Simulation summary

Compound  Theory  Remark  Result
Ba3As2O8(0001) on a SrBiO3(011) substrate  r2SCAN+rVV10  -  ideal work of separation 1.08 J m-2; smallest cross-interface atomic separation 2.51 Å; dipole-induced potential shift at the interface -0.89 eV
amorphous Hf0.7Ga0.3O1.85 on InGaP2  r2SCAN with hybrid band edges  a learned potential made the glass; this method failed its lab check  electron injection barrier 1.644 eV; hole injection barrier 2.582 eV